Computed values

Calculations on SrMg2P2 (I4/mmm) with HSE06 yield an enthalpy of formation of -0.9 eV per atom.
With r²SCAN, we obtain for BaZn<sub>3</sub>Ga (#107) an enthalpy of formation of -0.3 eV per atom.
Calculations on NaLaHfO<sub>4</sub> (#129) with PBEsol yield an enthalpy of formation of -3.1 eV per atom.
Calculations on RbO<sub>2</sub>Cl (#15) with GAM (remark: doubtful: it includes the strain energy of another functional's geometry) yield an enthalpy of formation of -0.6 eV per atom.
With MACE-MPA-0 (machine-learned potential), we obtain for LuScNb2O8 (Cm) an enthalpy of formation of -3.2 eV per atom.
With HSE06, we obtain for ordered K<sub>0.25</sub>Rb<sub>0.75</sub>SrBi (#107) an enthalpy of formation of -0.8 eV per atom.
With HSE06+D3(BJ), we obtain for AsP<sub>5</sub> (#8) an enthalpy of formation of 0.0 eV per atom.
Calculations on Cd<sub>5</sub>SnS<sub>4</sub>Se<sub>2</sub> (#164) with r2SCAN+rVV10 yield an enthalpy of formation of -0.7 eV per atom.
Calculations on Ni3Ga2Al (P-3m1) with SCAN+rVV10 yield an enthalpy of formation of -0.5 eV per atom.
Calculations on ordered MgS<sub>0.25</sub>Se<sub>0.75</sub> (#8) with r²SCAN yield an enthalpy of formation of -1.5 eV per atom.
With BEEF-vdW, we obtain for Sn<sub>3</sub>SSe<sub>3</sub>Te<sub>2</sub> (#156) an enthalpy of formation of -0.2 eV per atom.
Calculations on LuRhH<sub>6</sub> (#166) with LDA yield an enthalpy of formation of -0.5 eV per atom.